Q: What does LDA give for CuNaO [P4/mmm, #123]?
A: The average electron effective mass is 0.54 m_e.

Task: estimate the LDA result for ordered AlIn0.5Ga0.5O3 [P-6m2, #187].
Answer: volume per atom 10.7 Å³ per atom

Q: What does PBE give for ordered Si0.75Sn0.25 [P-4m2, #115] (biaxially strained by -1.6% in the (001) plane)?
A: The lattice parameter a is 3.998 Å, the c-axis lattice parameter is 5.863 Å, the ρ is 3.597 g/cc, the mean nearest-neighbour distance is 2.438 Å, the shortest Sn–neighbor distance in the first coordination shell is 2.568 Å and the first-shell Sn bond distance (max.) is 2.568 Å.

Task: estimate the r2SCAN result for AlIn3Sc3N7 [Cm, #8].
Answer: hole eff. mass (directional harmonic avg.) 0.750 m_e